First-principles data

When the gas-phase reaction RuH2(PF3)4 → RuH2(PF3)3 + PF3 is calculated with a collision-limit estimate on CCSD(T)//PBE0-D3(BJ) with Lindemann falloff (remark: not checked against measurements), the log10 of the upper-bound first-order rate constant (s⁻¹) at 300 °C under 100 Pa of N2 is 1.7.